First-principles data

We ran vdW-DF3-opt1 on AlCs2H5 in P4/mmm and found that its calculated smallest direct gap is 2.570 eV.
We ran optB88-vdW on CuAuMg2 in P4/mmm (constrained to the Mg2AuAg lattice) and found that its calculated band gap is 0.00 eV.
When IBr in Cmcm is calculated with DFT-LDA, the calculated smallest direct gap is 1.509 eV.
When MoWTa2C2 in Pm is calculated with HSE06 hybrid DFT, the calculated band gap is 0.00 eV.